Calculations on the transition state of the gas-phase reaction HfCpCl3 + cyclo[CH2SiH2CH2SiH2] → Hf(CH2SiH2CH2SiH2(cyclo[CHCHCHCHCH]))Cl3 (singlet path; second reactant: a molecular model of a carbosilane ring of two Si; surface modeled: a low-k organosilicate) with ωB97X-D3(BJ) (remark: another of the model's groups binds in the highest saddle, which may lie too low) yield an imaginary frequency magnitude of 149 1/cm, a length of the shorter additional bond between the reactants (Hf-H) of 2.15 Å, a Mayer bond order of the shorter additional Hf-H bond between the two reactants of 0.23, a hafnium–hydrogen interatomic distance (longer additional reactant–reactant bond) of 2.27 Å, a Mayer bond order of the longer additional Hf-H bond between the two reactants of 0.13 and a bond length d_Hf–Si of the additional bond between the two reacting species of 2.82 Å.
Calculations on tricarbonyl(trimethylenemethane)ruthenium adsorbed on a full inhibitor layer of aniline (bound by aniline → C6H6N* + H*; 1.4 per nm²) on dried non-crystalline SiO2 featuring exposed, strained Si sites and free OH groups at an areal density of 1.4 nm⁻² (A = 1.45 nm², P = 10 Pa) with transition-state theory on r²SCAN+rVV10 (remark: not checked against measurements; one patch of a glass that a learned potential made; the slab has a lower form; with estimated vibrations) yield a log10(equilibrium coverage) of the molecularly adsorbed species at 250 °C, as a fraction of sites and with reactions neglected of -8.0.